Computed values

[PET-OMat-S (machine-learned potential)] Ti6BP2 (P-62m, hexagonal) (remark: without LO-TO splitting): highest optical phonon frequency at Γ = 586 cm^-1
[PET-MAD-S 1.6 (machine-learned potential)] LiRhSe2 (P-3m1) (remark: without LO-TO splitting): highest optical phonon frequency at Γ = 312 cm^-1
[PET-OMAD-S (machine-learned potential)] BiZr (P4/nmm, tetragonal) (remark: without LO-TO splitting): highest optical phonon frequency at Γ = 187 cm^-1
[PBEsol] Cr2Co (I4/mmm) (remark: without LO-TO splitting): highest optical phonon frequency at Γ = 348 cm^-1
[PBEsol] Cu2La2CaO6 (I4/mmm, tetragonal) (remark: without LO-TO splitting): highest optical phonon frequency at Γ = 654 cm^-1
[MACE-MPA-0 (machine-learned potential)] CrLaAs2 (R-3m, rhombohedral) (remark: without LO-TO splitting): highest optical phonon frequency at Γ = 228 cm^-1
[PET-OMAD-S (machine-learned potential)] In3RuY3Ge2 (P-62m, hexagonal) (remark: without LO-TO splitting): highest optical phonon frequency at Γ = 211 cm^-1
[SevenNet-0 (machine-learned potential)] Co5V4 (I4/mmm, tetragonal) (remark: without LO-TO splitting): highest optical phonon frequency at Γ = 285 cm^-1
[Stillinger-Weber (force field)] HgCd2SSe2 (Cmc2_1, orthorhombic) (remark: without LO-TO splitting): highest optical phonon frequency at Γ = 350 cm^-1
[PET-OMat-S (machine-learned potential)] MoNi5 (Cmmm) (remark: without LO-TO splitting): highest optical phonon frequency at Γ = 266 cm^-1
[PBEsol] Pb5Se4Te (Immm) (remark: without LO-TO splitting): highest optical phonon frequency at Γ = 141 cm^-1
[PET-OMat-S (machine-learned potential)] Al2AgMgSr (Imm2, orthorhombic) (remark: without LO-TO splitting): highest optical phonon frequency at Γ = 273 cm^-1
[MACE-MPA-0+D3(BJ) (machine-learned potential)] ordered In0.5Ga0.5S0.5Te0.5 (P-3m1, trigonal) (remark: without LO-TO splitting): highest optical phonon frequency at Γ = 255 cm^-1
[MACE-MPA-0 (machine-learned potential)] ordered GaP0.6As0.4 (Cm, monoclinic) (remark: without LO-TO splitting): highest optical phonon frequency at Γ = 351 cm^-1
[PET-OMat-S (machine-learned potential)] Al8Ru (I4/mmm, tetragonal) (remark: without LO-TO splitting): highest optical phonon frequency at Γ = 347 cm^-1
[PBEsol] ordered Rb0.2K0.8F (C2/m, monoclinic) (remark: without LO-TO splitting): highest optical phonon frequency at Γ = 252 cm^-1
[PET-MAD-S 1.6 (machine-learned potential)] Ag2SrS2 (P-3m1, trigonal) (remark: without LO-TO splitting): highest optical phonon frequency at Γ = 248 cm^-1
[PBEsol] SrPt2CuSi2 (P-3m1) (remark: without LO-TO splitting): highest optical phonon frequency at Γ = 345 cm^-1
[PBEsol] Zr2PdGe2 (P4/mbm) (remark: without LO-TO splitting): highest optical phonon frequency at Γ = 278 cm^-1
[PBEsol] SnAg4La5 (P4/mmm, tetragonal) (remark: without LO-TO splitting): highest optical phonon frequency at Γ = 134 cm^-1
[PBEsol] Nb2ZrC2 (Immm, orthorhombic) (remark: without LO-TO splitting): highest optical phonon frequency at Γ = 628 cm^-1
[optB88-vdW] ordered Pb2CdSe2.5Te0.5 (P-3m1, trigonal) (remark: without LO-TO splitting): highest optical phonon frequency at Γ = 146 cm^-1
[MACE-MPA-0 (machine-learned potential)] GaRh2V (I4/mmm, tetragonal) (remark: without LO-TO splitting): highest optical phonon frequency at Γ = 190 cm^-1
[MACE-MPA-0 (machine-learned potential)] SnZnRhIr (F-43m, cubic) (remark: without LO-TO splitting): highest optical phonon frequency at Γ = 174 cm^-1